Simulation summary

crystal, space group, method, mean distance from the As site to its 5 nearest neighbours [Å]
LaYRu4As4, C2/m, DFT (PBE), 2.495